{"compound": "fluorinated monoclinic HfO2(-111), with 18.3 F per nm²", "system": "surface Hf atom (bonded to 4 F and 4 O; 2.2 Å below the adsorbate-free surface's top heavy atom) beside intact adsorbed H2S, coverage 0.76 per nm²", "method": "PBEsol ΔSCF on r2SCAN+rVV10 geometries", "remark": "its lab check passed, but had no case like this; the surface is metastable, as it has a lower form; a bond of the surface opens; less sure for a transition metal in a compound", "Hf 4f7/2 core-level shift with respect to the substrate line [eV]": 0.95}